First-principles data

gas-phase reaction Hf(CH3O)3Cp + SiH(OSiH3)3 → Hf(Si(OSiH3)3)(CH3O)3 + CpH, second reactant: a molecular model of a hydride; surface modeled: silica by ωB97X-D3(BJ) => length of the first reactant's hafnium–carbon bond undergoing reaction 2.51 Å, Mayer bond index for the Hf-C bond that reacts in the first reactant 1.56, q(Hf) (Hirshfeld, reactant 1) 0.73 e, second reactant's reacting H–Si bond length 1.47 Å, Mayer bond index for the H-Si bond that reacts in the second reactant 0.97